DFT results

| Formula | Method | Result |
|---|---|---|
| rhombohedral TlSbTe2(01-12)/tetragonal CdAs2(100) | r²SCAN+rVV10 with HSE06 band edges | valence band discontinuity ΔEv (positive if higher in TlSbTe2) 0.636 eV; conduction band discontinuity ΔEc (positive if higher in TlSbTe2) -0.163 eV |
| P-3m1 CaI2(0001) on P63mc PbI2(0001) [4H polytype] | r²SCAN+rVV10 with HSE06 band edges | valence band discontinuity ΔEv (positive if higher in CaI2) -0.453 eV; conduction band discontinuity ΔEc (positive if higher in CaI2) 1.63 eV |
| cubic Si(111)/hexagonal Al5C3N(0001) | r²SCAN+rVV10 with HSE06 band edges | valence band discontinuity ΔEv (positive if higher in Si) 0.808 eV; conduction band discontinuity ΔEc (positive if higher in Si) -0.377 eV |
| rhombohedral CrGeTe3(0001)/cubic Si(111) | r²SCAN+rVV10 with HSE06 band edges | valence band discontinuity ΔEv (positive if higher in CrGeTe3) 0.109 eV |
| PbFCl-type LaSF(001)/orthorhombic CsPbBr3(010) | r²SCAN+rVV10 with HSE06 band edges | valence band discontinuity ΔEv (positive if higher in LaSF) -1.14 eV; conduction band discontinuity ΔEc (positive if higher in LaSF) -0.458 eV |
| tetragonal MgF2(100)/hexagonal MoTe2(0001) | r²SCAN+rVV10 with HSE06 band edges | valence band discontinuity ΔEv (positive if higher in MgF2) -5.94 eV; conduction band discontinuity ΔEc (positive if higher in MgF2) 2.48 eV |
| hexagonal Ba4Ta2O9(10-12)/orthorhombic AgCu2PS4(110) | r²SCAN+rVV10 with HSE06 band edges | valence band discontinuity ΔEv (positive if higher in Ba4Ta2O9) -0.755 eV; conduction band discontinuity ΔEc (positive if higher in Ba4Ta2O9) 2.35 eV |
| chalcopyrite AgAlTe2(101)/cubic GaN(110) | r²SCAN+rVV10 with HSE06 band edges | valence band discontinuity ΔEv (positive if higher in AgAlTe2) 1.39 eV; conduction band discontinuity ΔEc (positive if higher in AgAlTe2) 0.351 eV |
| Pca21 Bi2MoO6(110) on Cmc21 Bi2GeO5(110) | r²SCAN+rVV10 with HSE06 band edges | valence band discontinuity ΔEv (positive if higher in Bi2MoO6) 0.0159 eV; conduction band discontinuity ΔEc (positive if higher in Bi2MoO6) -0.470 eV |
| rhombohedral BaGeF6(01-12)/orthorhombic BeSiN2(010) | r²SCAN+rVV10 with HSE06 band edges | valence band discontinuity ΔEv (positive if higher in BaGeF6) -4.14 eV; conduction band discontinuity ΔEc (positive if higher in BaGeF6) -2.09 eV |
| rhombohedral RbLaO2(0001)/chalcopyrite AgInTe2(001) | r²SCAN+rVV10 with HSE06 band edges | valence band discontinuity ΔEv (positive if higher in RbLaO2) -0.633 eV; conduction band discontinuity ΔEc (positive if higher in RbLaO2) 3.32 eV |
| tetragonal Ba2PbO4(110)/trigonal SiO2(10-10) | r²SCAN+rVV10 with HSE06 band edges | valence band discontinuity ΔEv (positive if higher in Ba2PbO4) 1.20 eV; conduction band discontinuity ΔEc (positive if higher in Ba2PbO4) -4.25 eV |
| cubic GaAs(110)/tetragonal CuInS2(110) | r²SCAN+rVV10 with HSE06 band edges | valence band discontinuity ΔEv (positive if higher in GaAs) 0.594 eV; conduction band discontinuity ΔEc (positive if higher in GaAs) 0.712 eV |
| tetragonal Ba2ZnN2(101)/cubic GaAs(111)A, coincidence cell 4 | r²SCAN+rVV10 with HSE06 band edges | valence band discontinuity ΔEv (positive if higher in Ba2ZnN2) -1.06 eV; conduction band discontinuity ΔEc (positive if higher in Ba2ZnN2) -1.18 eV |
| β-BaO2H2(10-1)/trigonal CaCd2Sb2(0001) | r²SCAN+rVV10 with HSE06 band edges | valence band discontinuity ΔEv (positive if higher in BaO2H2) -3.78 eV; conduction band discontinuity ΔEc (positive if higher in BaO2H2) 2.12 eV |
| orthorhombic MgGeN2(120)/orthorhombic KCuO2(010), coincidence cell 2 | r²SCAN+rVV10 with HSE06 band edges | valence band discontinuity ΔEv (positive if higher in MgGeN2) -0.167 eV; conduction band discontinuity ΔEc (positive if higher in MgGeN2) 1.06 eV |
| chalcopyrite-type CuPN2(110)/hexagonal MoS2(0001) | r²SCAN+rVV10 with HSE06 band edges | valence band discontinuity ΔEv (positive if higher in CuPN2) -0.117 eV; conduction band discontinuity ΔEc (positive if higher in CuPN2) 1.73 eV |
| P4/nmm BiOF(001) on P-4m2 InGaAs2(001) [zincblende (100)] | r²SCAN+rVV10 with HSE06 band edges | valence band discontinuity ΔEv (positive if higher in BiOF) -3.44 eV; conduction band discontinuity ΔEc (positive if higher in BiOF) 0.203 eV |
| monoclinic HfS3(001)/orthorhombic LaYO3(001) | r²SCAN+rVV10 with HSE06 band edges | valence band discontinuity ΔEv (positive if higher in HfS3) -0.534 eV; conduction band discontinuity ΔEc (positive if higher in HfS3) -4.95 eV |
| cubic Rb2O(111)/rhombohedral Al2O3(0001) | r²SCAN+rVV10 with HSE06 band edges | valence band discontinuity ΔEv (positive if higher in Rb2O) -0.456 eV; conduction band discontinuity ΔEc (positive if higher in Rb2O) -5.91 eV |
| hexagonal CdSe(10-10)/cubic BP(100) | r²SCAN+rVV10 with HSE06 band edges | valence band discontinuity ΔEv (positive if higher in CdSe) -0.428 eV; conduction band discontinuity ΔEc (positive if higher in CdSe) -0.921 eV |
| tetragonal PbTiO3(100)/monoclinic In6S7(100), coincidence cell 2 | r²SCAN+rVV10 with HSE06 band edges | valence band discontinuity ΔEv (positive if higher in PbTiO3) -1.54 eV; conduction band discontinuity ΔEc (positive if higher in PbTiO3) 0.608 eV |
| zinc-blende ZnTe(110)/hexagonal InN(11-20) | r²SCAN+rVV10 with HSE06 band edges | valence band discontinuity ΔEv (positive if higher in ZnTe) 0.632 eV; conduction band discontinuity ΔEc (positive if higher in ZnTe) 1.98 eV |
| cubic PbS(100)/cubic ScN(100) | r²SCAN+rVV10 with HSE06 band edges | valence band discontinuity ΔEv (positive if higher in PbS) 0.267 eV; conduction band discontinuity ΔEc (positive if higher in PbS) -0.213 eV |